DFT results

Compound, Symmetry, System, Functional, Remark, Result
"a-InGaZnO4 (low density, 5.53 g/cc)", -, "Zn atom (bonded to 4 O; 3.59 Å from the defect) at interstitial H (charge +1; as a hydroxyl; nearest metals Zn at 2.4 Å, Ga at 2.5 Å, Ga at 2.5 Å, In at 2.6 Å and In at 3.0 Å)", LAK on r2SCAN geometries, "such values missed their lab check; a learned potential made the glass; the sign means little, as η is near 1", ⁶⁷Zn NQCC (C_Q) 24.0 MHz
amorphous SiO2 with 4.1 OH per nm², -, "reaction O-[C6H15Si]* + Ru(EtCp)2 → O-Ru(EtCp)* + [C6H15Si]EtCp (Ru(EtCp)2 = bis(ethylcyclopentadienyl)ruthenium) at a full inhibitor layer of butyl(dimethylamino)dimethylsilane (bound by SiMe2(nBu)(NMe2) + H* → SiC6H15* + C2H7N; 2.1 per nm²), 1.45 nm² cell, gas at 10 Pa", transition-state theory on ωB97M-V//r2SCAN+rVV10, "not checked against measurements; from a constrained structure, not a true saddle; one patch of a glass that a learned potential made; the final products' energy is unknown; the slab has a lower form; with estimated vibrations", "log10(r_net / s⁻¹) per site at 150 °C, competing reactions neglected -47.5; log10(r_net / s⁻¹) per site at 250 °C, competing reactions neglected -39.1; log10(r_net / s⁻¹) per site at 350 °C, competing reactions neglected -33.3"
"Sc at the Σ3 STGB (boundary plane (111), tilt axis [1-10]) in bcc Mo", -, "substitutional at Mo site, 2.91 solute atoms/nm²", LAK + Landauer transport, the same calculation in r2SCAN missed its lab check on pure metals' clean boundaries; may not be converged, added area-specific resistance vs. the undoped boundary 0.088 fΩ m²; specific resistance (resistance × area) 0.895 fΩ m²; mean electron reflection probability 51.0 %; Landauer conductance per unit cross-sectional area 0.5698 ×10¹⁵ S/m²
solid C6H20N4Si (SMILES CN(C)N[Si](C)(C)NN(C)C), -, "molecular crystal, space group P-1, 2 formula units per primitive cell", rev-vdW-DF2, this method missed its lab check on differences between like compounds, zero-point energy difference (gas − solid) -7.1 kJ mol⁻¹
gas-phase reaction LaCl2(NEtMe) → LaCl2 + NEtMe, -, -, a collision-limit estimate on ωB97M(2)//PBE0-D3(BJ), not checked against measurements, "maximum possible log10 k∞ at 200 °C, k∞ in s⁻¹ -21.6; maximum possible log10 k∞ at 300 °C, k∞ in s⁻¹ -14.5; maximum possible log10 k∞ at 400 °C, k∞ in s⁻¹ -9.4"
monoclinic HfO2, P21/c, "V_O-V_O pair, charge -1, spin 1/2, on the O site with 4 Hf at a mean 2.20 Å and the O site with 4 Hf at a mean 2.20 Å, about Ci symmetry, nucleus: Hf with 7 O at 2.04 to 2.24 Å, 4.05 Å from the atom with the most spin, mean of 2 alike", PBEsol on HSE06 geometries, "hardly checked against measurements for such a metal; the orbital term is left out, and may be large; the isotropic part lacks core polarization", ¹⁷⁷Hf Fermi contact hyperfine interaction 5.33 MHz; axial hyperfine constant b of hafnium-177 with A∥ = a + 2b -0.10 MHz
H:Si(001)-2×1 with one P atom paired with the first atom in its dimer, -, "reaction H* + H* → H2(g) (recombinative desorption) at neighbouring atoms of two dimers in one row (Si-H and Si-H), no H bonded to P, surface unit cell of 2.36 nm²", RPBE//r2SCAN+rVV10, not checked against measurements, "net reaction energy to the desorbed, separated products 2.10 eV; E_rxn, adsorbed final state, no desorption 2.12 eV; desorption energy E_des (gaseous product) -0.02 eV"
gaseous FeH2(CO), -, name: carbonyldihydridoiron, PBE0-D3(BJ)//ωB97X-D3(BJ), not checked against measurements; a ground state's spin is unsure, vertical ionisation energy (VIE) 8.85 eV; adiabatic ionization energy (rearranged cation) 6.43 eV; electron affinity (adiabatic) 1.81 eV
amorphous ternary oxide containing indium and zinc in a mole ratio of 1 to 1, -, "O atom (bonded to 3 Zn at 1.93 to 1.97 Å), pristine structure from quench run 1", LAK on r2SCAN geometries, such values missed their lab check; a learned potential made the glass, ¹⁷O quadrupolar coupling constant C_Q 4.32 MHz
Ga2O3 in the amorphous phase, -, "O atom (bonded to 3 Ga; 2.17 Å from the defect) at an O vacancy holding one H (charge +1; as H on metal; the missing O was bonded to 4 Ga; nearest metals Ga at 1.8 Å, Ga at 2.1 Å, Ga at 2.2 Å, Ga at 2.3 Å and Ga at 3.4 Å)", r2SCAN, such values missed their lab check; a learned potential made the glass, ¹⁷O quadrupolar coupling constant C_Q 5.11 MHz; quadrupolar asymmetry 0.42
the gas-phase protolysis TiI4 + H2O2 → Ti(OOH)I3 + HI, -, -, CCSD(T)//ωB97X-D3(BJ), the same calculation in ωB97M-V missed its lab check on transition metals' reaction enthalpies, ΔH of reaction at 298 K -10.4 kJ mol⁻¹
the aqueous cleavage of the Si-N bond of Si(OH)3-NH2 (a cluster model of silicon nitride) by HF with HCl, -, "3 further explicit waters, etchant at 1 mol/L, its parts already together, associative path", LC-ωPBE-D3(BJ)/SMD//B3LYP-D4, this method missed its lab check; ωB97M-V's Si-N barriers are far below those from measured etch rates, largest free energy barrier at 25 °C measured from the reactants or any preceding on- or off-pathway minimum 24.7 kJ mol⁻¹; log10(k_Eyring/s⁻¹) per bond at 25 °C with 1 mol/L pre-associated etchant 8.5
amorphous Al2O3 surface bearing 7.2 OH groups per nm², -, "MoO2Cl2 adsorbed on a full inhibitor layer of (dimethylamino)trimethylsilane (bound by SiMe3(NMe2) + H* → SiC3H9* + C2H7N; 2.7 per nm²), 1.11 nm² supercell", r2SCAN+rVV10, one patch of a glass that a learned potential made; the slab has a lower form, "closest O···H contact, O of the molecule to H of the surface 1.80 Å; precursor Mo height relative to the top of the undisturbed layer (highest heavy atom) -1.1 Å; total Bader charge of the adsorbed molecule -0.02 e"
Rh(EtCp) adsorbed on Rh(111) precovered with 3.0 I per nm², -, surface cell area 1.01 nm², rev-vdW-DF2, -, nearest-neighbor distance from adsorbate Rh to surface Rh 2.47 Å; maximum C-C bond length within the adsorbate 1.52 Å; longest Rh-C bond length in the adsorbate 2.22 Å
V_O + F near the interface of a-Al2O3 on a-InGaZn4O7, -, distance from interface 1 into the amorphous Al2O3: 0.2 Å, HSE06, one site in one model; a nearby site is lower; a lower state of another sort isn't counted; a lower structure may be missing; not checked against measurements, "fluorine binding energy (positive when bound, relative to the free atom) for EF at the top of the valence band of amorphous InGaZn4O7 3.13 eV; energy released on binding a free F atom, with the Fermi level at mid-gap of amorphous InGaZn4O7 4.37 eV; binding energy Eb referenced to an isolated F atom, positive for a bound state, for the Fermi level at the conduction band minimum of amorphous InGaZn4O7 5.60 eV"
aqueous half-reaction [PtCl(OH)3(H2O)2] + 2 H⁺ + 2 e⁻ ⇌ [PtCl(OH)(H2O)2] + 2 H2O, -, -, r2SCAN-D4/SMD//B3LYP-D4 with no outer waters, the same calculation in ωB97M-V/SMD missed its lab check; the method's mean absolute error on like measurements is 0.26 V, standard reduction potential E° versus the standard hydrogen electrode 0.82 V
the gas-phase reaction GaEt3 → GaHEt2 + C2H4, -, -, ωB97M(2)//PBE0-D3(BJ), not checked against measurements, enthalpy change of the reaction at 298 K 112.5 kJ mol⁻¹
"In-Ga-Zn oxide (amorphous, 4:2:3 metal atomic ratio)", -, "O atom (bonded to 1 In, 1 Ga and 2 Zn; to 1 In and 2 Zn without the defect; 3.22 Å from the defect) at an O vacancy holding two H (charge +2; as one H on metal and a hydroxyl; the missing O was bonded to 3 In and 1 Zn; nearest metals In at 2.0 Å, Zn at 2.1 Å, In at 2.3 Å, In at 2.7 Å and Ga at 3.1 Å)", LAK on r2SCAN geometries, such values missed their lab check; a learned potential made the glass, ¹⁷O quadrupolar coupling constant C_Q -1.03 MHz
Si(100)-(2×1):Cl with one Cl per dimer atom, -, "reaction Cl* + aniline → NHPh* + HCl, 10 Pa gas pressure, 1.18 nm² cell", transition-state theory on rev-vdW-DF2//r2SCAN+rVV10, not checked against measurements, Arrhenius-form activation energy for release of the gaseous product from the surface at 250 °C 0.11 eV; log10(k_des/s⁻¹) of the gaseous product at 250 °C 12.4
gas-phase reaction NbCl5(OMe2) → NbCl5 + Me2O, -, -, a collision-limit estimate on ωB97M-V//PBE0-D3(BJ), not checked against measurements, "maximum possible log10 k∞ at 200 °C, k∞ in s⁻¹ 9.5; maximum possible log10 k∞ at 300 °C, k∞ in s⁻¹ 10.9; maximum possible log10 k∞ at 400 °C, k∞ in s⁻¹ 11.9"
Cu2O(100) with 5.6 bridging OH per nm² (a model of copper's native oxide), -, "reaction O-H* + RuCpEt(CO)2 → O-Ru(C5H5)(CO)2* + C2H6 (RuCpEt(CO)2 = dicarbonyl(cyclopentadienyl)(ethyl)ruthenium), 1.43 nm² cell, gas at 10 Pa", transition-state theory on r2SCAN+rVV10, this method missed its lab check on sticking probabilities; with estimated vibrations, "log10 A (s⁻¹), reaction from the adsorbed state, 250 °C 12.0; log10 of the first-order rate constant for reaction of the adsorbed species, in s⁻¹, at 250 °C -4.0"
an isolated pair of neutral Be and Ni atoms, -, "lowest electronic state found, head-on collision, by centre-of-mass energy", scalar-relativistic LDA, not checked against measurements, minimum internuclear distance at a collision energy of 1 eV 1.255 Å; minimum internuclear distance at a collision energy of 3 eV 1.180 Å; minimum internuclear distance at a collision energy of 10 eV 1.029 Å; minimum internuclear distance at a collision energy of 30 eV 0.850 Å; minimum internuclear distance at a collision energy of 100 eV 0.649 Å; minimum internuclear distance at a collision energy of 300 eV 0.4643 Å
CF3COOH adsorbed on monolayer MoS2 (freestanding), -, "non-dissociative adsorption, θ = 0.72 nm⁻²", ωB97M-V//r2SCAN+rVV10, not checked against measurements, ΔE_ads (negative means binding) -0.40 eV
an adlayer of atomic H on Si-terminated C49-TiSi2(021) (axes a < c < b), -, 1.36 nm² cell, RPBE//rev-vdW-DF2, not checked against measurements, "average formation energy per adsorbate at a coverage of 18.4 nm⁻², relative to gas-phase H2 -0.04 eV"
bare (0001) face of ruthenium, -, "tricarbonyl(trimethylenemethane)ruthenium adsorbed on a full inhibitor layer of ethanol (bound by EtOH → C2H5O* + ½ H2; 5.7 per nm²), 1.57 nm² supercell", transition-state theory on optB88-vdW//r2SCAN+rVV10, not checked against measurements; it binds more strongly between the inhibitors; rates may be too high at low temperature; with estimated vibrations, log10(k_des/s⁻¹) for molecular desorption at 150 °C 12.1
gaseous GaMe2(NiPr2)⁻, -, "doublet, anion of: (diisopropylamido)dimethylgallium", ωB97X-D3(BJ), the ion is at best metastable, zero-point energy 7.215 eV
adsorbed layer of F atoms on Co/Si-terminated CoSi(100), -, surface cell area 1.17 nm², optB88-vdW//rev-vdW-DF2, not checked against measurements; the surface itself rearranges; at best metastable in rev-vdW-DF2, "average formation energy per adsorbate at a coverage of 7.7 nm⁻², relative to gas-phase F2 -3.58 eV"
"aqueous cleavage of the Si-O bond of Si(OH)-O at a corner of the cage Si4O6, whose other corners bear H (a cluster model of SiO2) by HF with H3O⁺", -, "explicit solvation by 3 extra waters, 1 molar etchant in preassociated form, associative channel", LC-ωPBE-D3(BJ)/SMD//B3LYP-D4, this method missed its lab check, Δ‡G at 25 °C (greatest increase from the reactants or any preceding local minimum) 50.4 kJ mol⁻¹; log10(k_Eyring/s⁻¹) per bond at 25 °C with 1 mol/L pre-associated etchant 4.0
bare (111) face of copper, -, "reaction [C6H5N]H* + RuO4 → [C6H5N]ORuO2(OH)* at a full inhibitor layer of aniline (bound by aniline → C6H6N* + ½ H2; 5.4 per nm²), 10 Pa gas pressure, 1.48 nm² cell", transition-state theory on optB88-vdW//r2SCAN+rVV10, not checked against measurements; with estimated vibrations, "log10(r_net / s⁻¹) per site at 150 °C, competing reactions neglected -0.3; log10(r_net / s⁻¹) per site at 250 °C, competing reactions neglected -0.5; log10(r_net / s⁻¹) per site at 350 °C, competing reactions neglected -2.3"
bare (111) face of platinum, -, "HfCl4 adsorbed on a full inhibitor layer of 3-hexyne (bound by hexyne → C6H9* + ½ H2; 3.0 per nm²), 1.67 nm² supercell", transition-state theory on r2SCAN+rVV10, not checked against measurements; with estimated vibrations, Arrhenius Ea for molecular desorption at 250 °C 0.40 eV; log10 of the pre-exponential factor for molecular desorption in s⁻¹ at 250 °C 16.5; log10(k_des/s⁻¹) for molecular desorption at 150 °C 11.6; log10(k_des/s⁻¹) for molecular desorption at 250 °C 12.6
intermetallic Ta5Ga3, I4/mcm, r²SCAN geometry, r2SCAN + Boltzmann transport with a constant mean free path, not checked against measurements, three-axis-averaged transverse orbital Δρ/ρ(0) at Bℓ = 100 T nm (ℓ the mean free path) 4.0 %; three-axis-averaged transverse orbital Δρ/ρ(0) at Bℓ = 1000 T nm (ℓ the mean free path) 73 %; ordinary (orbital) longitudinal magnetoresistance averaged over three axes at a field–mean-free-path product of 100 T nm 2.1 %; ordinary (orbital) longitudinal magnetoresistance averaged over three axes at a field–mean-free-path product of 1000 T nm 31 %
isolated neutral Ga–Ta diatomic system, -, "lowest state found, E(AB) − E(A) − E(B)", scalar-relativistic CCSD(T), not checked against measurements, energy relative to the separated atoms at R = 0.9 Å 269.7 eV